PET-OMat-S (machine-learned potential) predicts that a neutral Rh vacancy (site 1 of 3) in Y4Rh3Pd (P4/mmm) (32-atom cell, from the pure elements) has a formation enthalpy of 1.49 eV.
r2SCAN+rVV10 gives the W_Pb defect in B1 PbS (1 in every 16 substituted) (remark: doubtful: the moment doesn't fit the electron count, so bands are partly filled on this k-mesh) a calculated largest Eg near the Fermi energy of 0.340 eV and a calculated HOMO-LUMO energy gap ΔEHL of 0.000 eV. As measured, undoped PbS (Fm-3m) has a band gap of 0.4 eV (bulk).
DFT-PBEsol predicts that SnCuAg2 (Pmmn, no. 59) has a ΔEf of 0.01 eV/atom.
DFT-r2SCAN gives the Al_Co defect in CoIr7 (Fm-3m, no. 225) (1 in every 4 substituted) a DOS within ~0.4 eV of EF of 0.798 states/eV per atom, a spin polarisation of the electronic states near the Fermi level of -6.00 %, a total spin moment ms of the cell of 10.04 Bohr magnetons and a largest on-site spin moment of 2.245 Bohr magnetons.
DFT-PBEsol predicts that the (10-11) surface of AlB2-type YB2 (P6/mmm) (15.9 Å film) has a DOS within ~0.2 eV of EF of 0.324 states/eV per atom.
DFT-PBEsol predicts that Ni3Sn2Sb2 (Cm) has a ΔEf of -0.26 eV/atom.
DFT-PBEsol gives Mn2HfP2 (I4/mmm, no. 139) an atomic volume of 12.8 A^3/atom.
DFT-r2SCAN gives the Va_Al⁰ defect (site 1 of 3) in ordered Ga0.4Al0.6P0.8As0.2 (Imm2, no. 44) (supercell size: 30 atoms, reference: pure elements) a formation enthalpy of 5.06 eV.
DFT-HSE06 gives the Zn_Ag defect in AgK2Sb (Cmcm, no. 63) (1 in every 8 substituted) (remark: doubtful: it includes the strain energy of another functional's geometry) a substitution energy E_sub of 1.00 eV.
DFT-r2SCAN predicts that a (110) slab of Ti2ScSb (Cmcm, no. 63) (film thickness 7.8 Å) has an average nearest-neighbor distance of 2.819 Å, a vertical distance between the film's topmost and bottommost nuclei of 6.926 Å and a closest atom–atom distance of 2.734 Å.
DFT-HSE06 predicts that the (110) surface of Sr3CaS4 (P4/mmm) (8.8 Å film) has an ionization potential of 5.17 eV.
r2SCAN+rVV10 predicts that the Va_Ti⁰ defect in CoWTi2 (P4/mmm, no. 123) (supercell of 32 atoms) has a DOS within ~0.4 eV of EF of 0.777 states/eV per atom, a spin polarisation of the electronic states near the Fermi level of 10.94 % and a largest on-site spin moment of 1.230 Bohr magnetons.
DFT-PBEsol predicts that a (010) slab of CrV11 (Cmmm, no. 65) (film thickness 18.8 Å) has a surface energy γ of 2.72 J m⁻².
DFT-HSE06 gives a (010) slab of ordered InGaS0.5Te2.5 (Cm, no. 8) (film thickness 4.2 Å) an average nearest-neighbor distance of 2.563 Å, a vertical distance between the film's topmost and bottommost nuclei of 4.046 Å and a closest atom–atom distance of 2.438 Å.
PBEsol+DMFT predicts that Ti3Ge (Cmcm, no. 63) has a calculated electronic band gap of 0.00 eV.
DFT-r2SCAN predicts that the Nb_Pt defect in fluorite-type Sn2Pt (1 in every 8 substituted) has a cell length a of 6.500 Å, a mean distance between the dopant and its 8 nearest neighbours of 2.835 Å and an atomic volume change ΔΩ/Ω0 of 0.901 %.
DFT-HSE06 predicts that AuCu4Co3Ru (Imm2, no. 44) (remark: doubtful: it includes the strain energy of another functional's geometry) has a mixing enthalpy with respect to I4/mmm RuCu4Au4 and I4/mmm RuCo4Cu4 of 7.132 meV per atom.
r2SCAN+rVV10+SOC predicts that the Pb_Sb defect in AgSbS2 (Pnma, no. 62) (1 in every 8 substituted) has a substitution energy E_sub of 0.22 eV.
DFT-HSE06 gives a (110) slab of RuW4Ta5 (P4/mmm, no. 123) (film thickness 9.0 Å) a DOS within ~0.2 eV of EF of 0.630 states/eV per atom.
BLYP gives a (110) slab of RhIr5 (Amm2, no. 38) (film thickness 6.9 Å) (remark: doubtful: it includes the strain energy of another functional's geometry) a surface energy γ of 2.09 J m⁻².
DFT-PBEsol gives Ge6TeSe2S3 (P1, no. 1) (remark: doubtful: the gap is so narrow that the bands may be inverted) an electron effective mass of 0.14 m₀.
N12 gives the O_i⁰ defect in MnAg3P2O8 (P-1, no. 2) (supercell of 42 atoms) (remark: doubtful: the run may have ended in a false, metastable or unconverged electronic or spin state) a total spin moment ms of the cell of 14 Bohr magnetons.
DFT-r2SCAN gives Ga2PdIrLa (P4/nmm, no. 129) a cell length a of 4.333 Å, a c-axis length of 10.26 Å, a calculated density of 9.945 g/cm3, an average nearest-neighbor distance of 2.662 Å and a closest atom–atom distance of 2.477 Å.
DFT-r2SCAN gives the Pb_Li defect (site 1 of 2) in InLi2NaF6 (R3, no. 146) (1 in every 8 substituted) a calculated largest Eg near the Fermi energy of 4.463 eV and a calculated HOMO-LUMO energy gap ΔEHL of 0.000 eV.